Q: What does r²SCAN give for monoclinic tin oxide Sn2O3 (P2_1/c)?
A: The average distance from the Sn site to its first coordination shell is 2.133 Å.

Task: estimate the GGA-PBEsol result for Sn2WO5 (C2/m).
Answer: average distance from the Sn site to its first coordination shell 2.338 Å

Q: What does r²SCAN give for monoclinic hafnium tin oxide HfSnO4 (Cm)?
A: The average distance from the Sn site to its first coordination shell is 2.060 Å.

Task: estimate the rVV10 result for trigonal Sn2SeCTe5 (P3m1) (remark: doubtful: the result may have an error that comes from the set-up or the analysis).
Answer: average distance from the Sn site to its first coordination shell 3.172 Å

Task: estimate the GGA-PBE result for monoclinic Sn4Ge3C (Pm) (remark: doubtful: the result may have an error that comes from the set-up or the analysis).
Answer: average distance from the Sn site to its first coordination shell 2.661 Å

Task: estimate the r²SCAN result for monoclinic Sn6SiC5 (Cm).
Answer: average distance from the Sn site to its first coordination shell 2.440 Å